transition-state theory on ωB97M-V//r²SCAN+rVV10 with a CCSD(T) cluster correction run on hydrogen-passivated (2×1) reconstruction of the silicon (001) surface, outside the reaction site, reaction SiH3CH3(g) → SiH2CH3* + H* (dissociative adsorption) at the two atoms of one dimer (bare Ge and bare Ge), 2.36 nm² simulation cell (remark: r2SCAN+rVV10 missed its lab check on barriers) finished: log10 k_ads→TS (k in s⁻¹) at 800 °C = 9.3, log10 k_ads→TS (k in s⁻¹) at 1000 °C = 9.7
r²SCAN with half a core hole run on amorphous indium gallium zinc oxide with an atomic ratio of In:Ga:Zn = 1:3:6, O atom (neighbours Ga at 1.84 Å (which has 4 O), Zn at 2.04 Å (4 O), Zn at 2.06 Å (4 O), In at 2.20 Å (6 O); 3.68 Å from the defect) at an O vacancy (charge +2; the missing O was bonded to 2 In, 1 Ga and 1 Zn; nearest metals In at 2.0 Å, Zn at 2.2 Å, Ga at 2.3 Å, In at 2.7 Å and Zn at 3.3 Å), 1 eV broadening, energies calibrated against the measured ZnO peak (remark: such values missed their lab check; a learned potential made the glass; includes a lasting rearrangement of the glass) finished: O K-edge absorption threshold (taken at a cross-section of 0.25 Mb) = 532.49 eV, spectral centroid Ec of the oxygen K-edge absorption in the range 528 to 548 eV = 538.97 eV, E_peak (O K-edge XAS, peak 1 of 3) = 535.0 eV, O K-edge NEXAFS peak energy (2nd peak out of 3) = 537.6 eV, photon energy at the 3rd of 3 O K-edge absorption maxima = 542.2 eV